Computed values

amorphous InGaZnO4 (cooled at 270 K/ps), Zn atom (bonded to 5 O at 1.99 to 2.35 Å), defect-free, quenched sample 5
functional: r2SCAN
remark: such values missed their lab check; a learned potential made the glass
C_Q (e²qQ/h) of ⁶⁷Zn: 22.7 MHz
quadrupole asymmetry parameter η: 0.58